DFT results

With rev-vdW-DF2, we obtain for atomic O adsorbed on Al-terminated RuAl(100) precovered with 13.0 O per nm² (1.07 nm² cell) (remark: the surface itself rearranges; the layer rearranges into a lower form than its reference; may include a further rebuilding of the surface) a minimum bond length from adsorbed-species oxygen to surface aluminum of 1.77 Å and a minimum bond length from adsorbed-species oxygen to surface ruthenium of 2.31 Å.
Calculations on O2 on clean amorphous Al2O3 (coverage 0.90 per nm², intact) with r²SCAN+rVV10 (remark: one small patch, and a learned potential made the glass) yield a min. d(O–Al), adsorbate O to surface Al of 2.23 Å and a largest change in oxygen-oxygen bond length on adsorption of 0.003 Å.
With rev-vdW-DF2, we obtain for HCOOH adsorbed on the bare (111) facet of Al (coverage 0.91 per nm², intact) a min. d(O–Al), adsorbate O to surface Al of 1.81 Å.